DFT results

DFT-r2SCAN gives Mg4Pt3AuGa2 (C2, no. 5) a mean nearest-neighbour (NN) distance of platinum for a coordination number of 10 of 2.748 Å and a mean nearest-neighbour (NN) distance of gold for a coordination number of 10 of 2.799 Å.